Simulation summary

## triclinic Pd$_{2}$BiO$_{4}$ [P$\bar{1}$], substitutional Sn impurity at the Bi site, site fraction 1/4
hybrid DFT (HSE06) results
remark: doubtful: a missing or small moment may come from starting with too little spin, or none
substitution energy: 0.81 eV

## monoclinic Pd$_{3}$NiSi$_{4}$ [Pm], substitutional Ga impurity at the Si site (site 2 of 4), site fraction 1/16
MACE-MPA-0 (machine-learned potential) results
substitution energy: -0.15 eV

## orthorhombic Sr$_{2}$GeTe$_{4}$ [Ama2], substitutional Sb impurity at the Te site (site 3 of 3), site fraction 1/16
DFT-PBEsol results
substitution energy: 1.45 eV

## tetragonal BeCdGe$_{2}$P$_{4}$ [I$\bar{4}$], substitutional Ag impurity at the Cd site, site fraction 1/5
DFT (r2SCAN) results
substitution energy: 1.26 eV

## rhombohedral Rb$_{2}$PbSnF$_{6}$ [R3], substitutional Cl impurity at the F site (next to 1 Sn), site fraction 1/24
hybrid DFT (HSE06) results
substitution energy: 1.73 eV

## rhombohedral Ti$_{3}$Ni$_{4}$ [R$\bar{3}$], substitutional La impurity at the Ti site, site fraction 1/12
SOGGA results
remark: doubtful: it includes the strain energy of another functional's geometry
substitution energy: 1.37 eV

## MoNi5 [F-43m], Re substituting for Mo, 1 in 4
DFT (r2SCAN) results
substitution energy: 0.80 eV

## alpha-KTe, substitutional Rb impurity at the K site (site 1 of 2), site fraction 1/18
DFT (LDA) results
remark: doubtful: it includes the strain energy of another functional's geometry
substitution energy: 0.00 eV

## Sr2SeBr2, Te substituting for Br in a sheet, 1 in 14
DFT (LDA) results
remark: doubtful: it includes the strain energy of another functional's geometry
substitution energy: 3.70 eV

## trigonal TiTa$_{6}$Nb$_{2}$ [P$\bar{3}$m1], substitutional Mn impurity at the Nb site, site fraction 1/8
DFT-PBEsol results
remark: doubtful
substitution energy: 0.12 eV

## cubic Nb$_{3}$Ga$_{2}$C [P4$_{1}$32], substitutional vanadium impurity at the Nb site, site fraction 1/12
rev-vdW-DF2 results
remark: doubtful: it includes the strain energy of another functional's geometry
substitution energy: 0.29 eV

## famatinite Cu$_{3}$SbS$_{4}$ [I$\bar{4}$2m], substitutional Te impurity at the Sb site, site fraction 1/4
BEEF-vdW results
substitution energy: 1.18 eV

## A15 Ti$_{3}$Ir, substitutional Co impurity at the Ti site, site fraction 1/24
hybrid DFT (HSE06) results
substitution energy: 0.37 eV

## rhombohedral KTlI$_{2}$ [R$\bar{3}$m], substitutional Cd impurity at the Tl site, site fraction 1/7
r2SCAN+rVV10 results
substitution energy: 1.46 eV

## trigonal HfRhGe [P31m], substitutional Zn impurity at the Ge site (next to 3 Hf and 6 Rh), site fraction 1/9
hybrid DFT (HSE06) results
substitution energy: 0.84 eV

## tetragonal V$_{4}$MnAl [P4/mmm], substitutional Ti impurity at the vanadium site (next to 4 Al, 1 Mn and 9 V), site fraction 1/16
hybrid DFT (HSE06) results
substitution energy: -0.30 eV

## orthorhombic Sr$_{2}$Pt$_{3}$NiAl$_{4}$ [C222], substitutional La impurity at the Sr site, site fraction 1/6
SevenNet-l3i5 (machine-learned potential) results
substitution energy: -0.70 eV

## hexagonal WRh$_{3}$ [P6$_{3}$/mmc], substitutional Cr impurity at the W site, site fraction 1/6
PET-OMat-S (machine-learned potential) results
substitution energy: 0.77 eV

## L12 Ni$_{3}$Sn, substitutional Rh impurity at the Sn site, site fraction 1/8
DFT-PBEsol results
substitution energy: 1.72 eV

## Au4AgCu2Sn5 [P3m1], Pt substituting for Au (site 2 of 4), 1 in 12
DFT (LDA) results
remark: doubtful: it includes the strain energy of another functional's geometry
substitution energy: -0.81 eV

## rhombohedral KIBr$_{2}$ [R$\bar{3}$m], substitutional Te impurity at the Br site, site fraction 1/14
r2SCAN+rVV10 results
remark: doubtful: it includes the strain energy of another functional's geometry
substitution energy: 1.27 eV

## layered hexagonal MgMoN$_{2}$, substitutional Pt impurity at the Mg site, site fraction 1/8
r2SCAN+D3(BJ)-ATM results
substitution energy: 6.74 eV

## tetragonal PaP$_{2}$ [P4/nmm], substitutional W impurity at the Pa site, site fraction 1/8
MACE-MPA-0 (machine-learned potential) results
substitution energy: 3.99 eV

## CsCl2 [I4/mmm], Ba substituting for Cs, 1 in 10
BEEF-vdW results
remark: doubtful: it includes the strain energy of another functional's geometry
substitution energy: -2.74 eV